Simulation summary

The reaction O-H* + Hf(MeCp)2Me2 → O-Hf(MeCp)Me2* + MeCpH (Hf(MeCp)2Me2 = dimethylbis(methylcyclopentadienyl)hafnium) on a-Al2O3 with an OH site density of 7.2 sites/nm² (A = 2.22 nm², P = 10 Pa) was studied in transition-state theory on HSE06-D3(BJ)//r2SCAN+rVV10 (remark: r2SCAN+rVV10 missed its lab check on sticking probabilities; includes a surface proton's move; one patch of a glass that a learned potential made; the slab has a lower form; with estimated vibrations), where its log10 of the net turnover frequency in s⁻¹ at 150 °C, neglecting competing reactions equals -0.3, its log10 of the net turnover frequency in s⁻¹ at 250 °C, neglecting competing reactions equals -0.8, its log10 of the net turnover frequency in s⁻¹ at 350 °C, neglecting competing reactions equals -1.2 and its log10 of the net turnover frequency in s⁻¹ at 450 °C, neglecting competing reactions equals -1.4.
Within r2SCAN on HSE06 geometries, the N_O-Vac_O complex in HZO (HfZrO4) in Pc (polar orthorhombic phase, Hf and Zr in alternate (001) planes, charge 0, spin 1/2, on the O site with 1 Hf and 2 Zr at a mean 2.11 Å and the O site with 2 Hf and 2 Zr at a mean 2.19 Å, about C1 symmetry, nucleus: Hf with 5 O at 2.08 to 2.19 Å and 1 N at 2.13 Å, 3.93 Å from the atom with the most spin) is found to have a Voronoi atomic spin population ρ of 0.157 electrons.
the gas-phase electron-impact dissociative ionization (InCl3)2 + e⁻ → InCl3⁺ + InCl3 + 2e⁻ was studied in PBE0-D3(BJ)//ωB97X-D3(BJ) (remark: not checked against measurements), where its thermochemical threshold at 0 K equals 12.10 eV.
Within r2SCAN with spin–orbit coupling + Boltzmann transport with a constant mean free path, Rh2B in Pnma (r2SCAN structure, axes b < a < c) (remark: not checked against measurements) is found to have a Δρ⊥/ρ0 (orbital, averaged over three axes, Bλ = 100 T·nm) of 2.6 %, a Δρ⊥/ρ0 (orbital, averaged over three axes, Bλ = 1000 T·nm) of 58 %, a three-axis-averaged longitudinal orbital magnetoresistance at Bλ = 100 T·nm of 0.96 % and a three-axis-averaged longitudinal orbital magnetoresistance at Bλ = 1000 T·nm of 14 %.
Within ωB97M-V//ωB97X-D3(BJ), gaseous ZnCl2(NH3) (name: amminedichlorozinc) (remark: not checked against measurements) is found to have a vertical IP of 10.69 eV, an adiabatic ionization energy of 9.91 eV, a vertical electron affinity of 0.06 eV, an EA (adiabatic) of 0.45 eV and a VDE of the anion of 1.73 eV.
A C atom (in C6H17N2OZr; bonded to 2 H, N and C; one of 2 alike) of the adsorbed product of the step O-Zr(NEtMe)3* + H2O → O-Zr(NEtMe)2(OH)* + HNEtMe (earlier: Zr(NEtMe)4 binds at O-H and loses NEtMe as HNEtMe) on hydroxylated α-cristobalite SiO2(101) (single silanols, 4.9 OH/nm²) (adsorbed at a surface density of 0.61 × 10¹⁴ per cm²) was studied in r2SCAN on r2SCAN+rVV10 geometries (remark: the product may have lower forms), where its ground-state q_Bader(C) equals 0.39 e, its final-state Bader charge of C, including the core-hole charge equals -0.73 e, its adsorbate Bader electron gain in the core-hole state (overstates charge transfer) equals 0.08 and its initial-state C 1s CLS range over like atoms (max − min) equals 0.11 eV.
Within DLPNO-CCSD(T)/CBS//B3LYP-D4 plus ωB97M-V/SMD solvation, Si–Sn bond cleavage in SiH2(OH)-SnH3 (a cluster model of SiGeSn) by F⁻ in aqueous solution (3 more waters included explicitly, 1 mol dm⁻³ etchant, proceeds directly with no adduct) (remark: this method missed its lab check; a lower path may exist) is found to have a Gibbs energy of activation at 25 °C taken as the largest increase from the reactants or any preceding minimum of 55.1 kJ mol⁻¹ and a log10(k_Eyring/s⁻¹) per bond at 25 °C with 1 mol/L etchant of 3.1.
Within HSE06 (relaxed in HSE06), F on O's site in amorphous In-Ga-Zn oxide (In:Ga:Zn = 1:3:2) (at an O site originally bonded to Ga at 1.87 Å, In at 2.07 Å, In at 2.07 Å, Fermi level at the conduction band minimum, against ½F2 and ½O2) (remark: a learned potential made the glass; not checked against measurements; one site in one model) is found to have an E_form, charge state +1 of -0.51 eV.
Within RPBE//rev-vdW-DF2, the reaction cyclo[CH2CH2CH2CH2CH2]* → cyclo[CH2CH2CH2CH2CH]* + H* on N-terminated ε-TaN(10-11) (remark: not checked against measurements) is found to have a reaction energy for separately adsorbed reactants and products of -0.56 eV.
Within r2SCAN ΔSCF, an O atom (bonded to 1 Ti at 1.80 Å and 2 Hf at 2.10 to 2.50 Å; 2.8 Å from the defect's centre; 1.9 Å into the amorphous HfO2 from the electrode's outer plane) at O on N's site (in the electrode's outer plane) in a stack of TiN(001)/a-HfO2/TiN(001) stack with 5.2 extra O atoms per nm² (remark: atoms' shifts narrowly missed their lab check; one small model of the interface; the stack has a lower, rebuilt form; the shift's zero is unsure by a few tenths of an eV) is found to have an O 1s binding energy minus its average over sites 3 to 5.5 Å from the metal in amorphous HfO2 without the defect of -0.30 eV.
Within ωB97X-D3(BJ), gaseous W(C6H6)(CO)2 (name: (benzene)dicarbonyltungsten) is found to have a ZPVE of 3.251 eV.
Within rev-vdW-DF2, Rh2Al5 in P63/mmc is found to have a maximum phonon frequency without LO-TO splitting of 436 cm-1, a zero-point energy of 0.043 eV per atom and a molar vibrational entropy at 298 K (per mole of formula units) of 184.1 J/(mol K).
Within DFT-r2SCAN, InAs (space group F-43m) doped with 6.6×10²⁰ cm⁻³ Be occupying 3.7% of the In sublattice (periodically repeated neutral impurity, at the pure host's r2SCAN+rVV10 lattice constants, SOC not included) (remark: not checked against measurements) is found to have a doping-induced valence band edge shift (aligned at the host cores) of 0.028 eV, a remaining spectral weight at the top of the valence band of 98 %, a Be share of the VB edge of 0.3 %, an EC(doped) − EC(undoped) with the host cores aligned of 0.076 eV, a band-unfolding weight of the CBM state of 99 % and a fraction of the conduction band edge state on beryllium of 1.1 %.
Within transition-state theory on rev-vdW-DF2//r2SCAN+rVV10, the reaction [C4H9S]* + W(CO)6 → [C4H9S]W(CO)5* + CO at a full inhibitor layer of butanethiol (bound by BuSH → C4H9S* + ½ H2; 5.6 per nm²) on clean TiN(100) (A = 1.78 nm², P = 10 Pa) (remark: not checked against measurements; from a constrained structure, not a true saddle; the reference layer relaxed to a lower form; with estimated vibrations) is found to have a log10 of the reactive uptake coefficient at 250 °C of -56.1.
A surface Ir atom (bonded to 9 Ir, and to Cl of the adsorbate; 1.2 Å below the adsorbate-free surface's top heavy atom; one of 3 alike) beside reacted GeCl4 (split into ClGe (on Ir) and 3 × Cl (on Ir)) on Ir(111) surface with a 1/4 ML (2×2) oxygen overlayer in fcc hollow sites (adsorbed at a surface density of 0.98 × 10¹⁴ per cm²) was studied in PBEsol ΔSCF on r2SCAN+rVV10 geometries (remark: its lab check passed, but had no case like this; other products may be lower), where its EB(Ir 4f7/2) (EF = 0, calibrated to one experimental line) equals 60.58 eV and its Ir 4f7/2 binding energy shift relative to the substrate peak equals -0.23 eV.
N substituting for O in an orthorhombic Hf0.5Zr0.5O2 stack between TiN(111) electrodes with 5.6 nm⁻² excess O (1.3 angstrom from the electrode's outer atomic plane at interface no. 2, bonding partners 3 Ti and 1 Zr, 6.3×10¹³ per square centimetre) was studied in DFT-PBEsol (remark: one site in one model; the oxide holds a little charge at the Fermi level; only its sign was checked against measurements), where its change in n-type Schottky barrier height, ΔSBH_n (positive with rising EWF) equals 0.06 eV.
Within ωB97X-D3(BJ), gaseous WO2S⁺ (doublet, cation of: dioxosulfidotungsten) is found to have a ZPVE of 0.210 eV.
Within DFT-HSE06, an Ag_Si center in silicon (Si) (charge-state-specific ground-state geometry) (remark: the spin is unsure) is found to have a min eig(Pij), elastic dipole tensor, q = -1, EF − E_VBM = 0 (positive for expansion) of -6.7 eV, a middle eigenvalue of the elastic dipole tensor, charge state -1, EF at the valence band maximum (positive for lattice expansion) of 6.6 eV and a maximum eigenvalue of the elastic dipole tensor Pij for q = -1 and EF = E_VBM (positive = expansive) of 6.6 eV.
gaseous MoCl3(NCMe)⁻ (anion of: (acetonitrile)trichloromolybdenum) was studied in ωB97M-V//ωB97X-D3(BJ), where its multiplicity of the electronic ground state equals 5.
an isolated Ir adatom at the B-type step (triangular microfacet) on Ru(0001) was studied in DFT-PBEsol, where its first-neighbor distance to Ru at the foot of the step equals 2.49 Å, its QTAIM charge at the foot of the step equals -0.37 e and its absolute Hirshfeld spin magnetic moment at the base of the step equals 0.00 μB.
Within r2SCAN+rVV10, a Si dangling bond (backed by two Si and one Ge, a centre of the Pb family) near the interface of SiO2 on Si0.75Ge0.25(001) coherently strained to Si (0.9 Å into the Si0.75Ge0.25 from interface 1, total charge 0, reaction: Si• + HF → Si-F + H) (remark: one path at one site in one model; the released atom ends up bonded, not free; not checked against measurements) is found to have a relative energy of the initial state (zero: separated neutral dangling bond and HF gas molecule) of -0.51 eV, an energy of the transition state with respect to the neutral dangling bond plus free HF of 0.93 eV and a reaction energy from isolated reactants to isolated products of 0.18 eV.
The reaction H2(g) → H* + H* (dissociative adsorption; H goes to the Ga adatom and H to the Ga rest atom) at an adatom and the nearest rest atom (bare Ga and bare Ga) on Ga-adatom-stabilized clean GaN(0001)-(2×2) surface (1.05 nm² simulation cell) was studied in transition-state theory on RPBE//r2SCAN+rVV10 (remark: r2SCAN+rVV10 missed its lab check on barriers), where its log10 of the rate in s⁻¹ per unoccupied site for gas-phase reactant at 1 Torr crossing the barrier at 700 °C equals 1.2, its log10 of the rate in s⁻¹ per unoccupied site for gas-phase reactant at 1 Torr crossing the barrier at 900 °C equals 1.7 and its log10 of the rate in s⁻¹ per unoccupied site for gas-phase reactant at 1 Torr crossing the barrier at 1100 °C equals 2.0.
Within transition-state theory with Eckart tunneling on ωB97M-V//ωB97X-D3(BJ), the gas-phase silylation Ru(MeCp)2 + SiH4 → Ru(MeCp)(SiH3) + MeCpH (MeCpH: 1-methylcyclopentadiene) (remark: not checked against measurements; in ωB97M-V at 300 °C it's limited by the products' separation, so only an upper bound) is found to have a log₁₀[k∞(100 °C)/(cm³ molec⁻¹ s⁻¹)] of -47.5, a log₁₀[k∞(200 °C)/(cm³ molec⁻¹ s⁻¹)] of -38.7, a log₁₀[k∞(300 °C)/(cm³ molec⁻¹ s⁻¹)] of -32.9 and a log₁₀[k∞(400 °C)/(cm³ molec⁻¹ s⁻¹)] of -28.8.
Within DFT-HSE06, a Ga_C center in zinc-blende silicon carbide (remark: not checked against measurements) is found to have a zero-phonon line for hole capture in charge state -1 of 1.65 eV, a dFC (hole capture, initial charge state -1) of 0.35 eV, a mean phonon energy ħω for hole capture at q = -1 of 80 meV, a lower bound on the HR factor for hole capture at charge -1 of 4.3, a classical barrier ΔEb for non-radiative hole capture in the -1 charge state of 1.21 eV and an emission peak energy for radiative hole capture in charge state -1 of 1.30 eV.